Formula & Space group & Case & Method & Remark & Computed VBM–CBM gap [eV] & experimental value \\
\hline
GeBiSbTe₄ & - & 2D slab & HLE17 & - & 0.50 & - \\
Be3Zn3S4Te2 & P3m1 & - & r2SCANh & - & 2.43 & - \\
WC-type RuB & - & at 3 GPa & HSE06 & - & 0.00 & - \\
CaLi & Pm-3m & - & HSE12s+SOC & - & 0.00 & - \\
MnHgF₂ & C2/m & +2% biaxial strain in the (001) plane & GGA-PBEsol & doubtful & 0.29 & - \\
NiPt₂ & Cmmm & - & r²SCAN & - & 0.00 & - \\
TiFe4Ir & F-43m & spins tetrahedral & GGA-PBEsol & - & 0.00 & - \\
Mg₂Cu₂BiSb & P-4m2 & - & HISS+SOC & - & 0.00 & - \\
Sc₃BiO & Pm-3m & - & HSE06 & - & 0.00 & - \\
BaSrAgBi & F-43m & -2% biaxial strain in the (111) plane & AM05 & - & 0.00 & - \\
Au3Cu & Pm-3m & - & WC & - & 0.00 & band gap = 0 eV (ordered L1_2, metallic, no gap) \\
Au2HgSiS2Se2 & Fmm2 & on the lattice of Ag2HgSiS2Se2 & r²SCAN & - & 0.00 & - \\
anti-ThCr2Si2-type Gd₂BiO₂ & - & +1.5% shear strain between [100] and [001] & HSE06 & - & 0.00 & - \\
C₃H₃BrN₂O₃ & P2₁/m & - & LDA & - & 3.13 & - \\
NbPtSSe₃ & P3m1 & - & HSE06+D3(BJ) & - & 0.00 & - \\
FrK2Cu3Sb2 & R-3m & - & HSE06 & - & 1.72 & - \\